Computed values

With DFT (r2SCAN), we obtain for tetragonal Ni2Mg2Ca (I4/mmm) a ρλ along the c-axis of 9.429 10⁻¹⁶ Ω m².